Simulation summary

tetragonal Cu2HgO4 (I4_1/amd), neutral point defect H_{i}, supercell size: 28 atoms, reference: pure elements by rev-vdW-DF2 (remark: doubtful: it includes the strain energy of another functional's geometry) → ΔE_f -0.9 eV